Calculations on GaAs (F-43m) at a substitutional Zn doping level of 6.9×10²⁰ cm⁻³ (Ga-site dopant fraction x = 3.12%) (without spin-orbit coupling, periodic arrangement of neutral dopant atoms, undoped bulk r2SCAN cell dimensions) with LAK on r²SCAN geometries (remark: the same calculation in HSE06 missed its lab check) yield a calculated energy gap change due to doping, between the band edges of host character of -0.028 eV. With HSE06 on r²SCAN geometries, we obtain for ZnO (P63mc) with Lu on 2.78% of the Zn sites (1.2×10²¹ cm⁻³) (periodic array of neutral dopants, at the undoped r2SCAN lattice, no spin-orbit coupling) (remark: this method missed its lab check) a calculated energy gap change due to doping, between the band edges of host character of -0.092 eV. With HSE06 on r²SCAN geometries, we obtain for InGaZnO4 (R3m) with Ta on 25% of the In sites (3.1×10²¹ cm⁻³) (crystal with Ga and Zn in separate layers, periodic array of neutral dopants, at the undoped r2SCAN lattice, no spin-orbit coupling) (remark: this method missed its lab check) a calculated energy gap change due to doping, between the band edges of host character of -0.296 eV. Calculations on InGaZnO4 (R3m) with W on 11.1% of the Ga sites (1.4×10²¹ cm⁻³) (crystal with Ga and Zn in separate layers, periodic array of neutral dopants, at the undoped r2SCAN lattice, site symmetry m, no spin-orbit coupling) with LAK on r²SCAN geometries (remark: the same calculation in HSE06 missed its lab check; another form is close in energy, and other methods may prefer it) yield a calculated energy gap change due to doping, between the band edges of host character of 0.089 eV.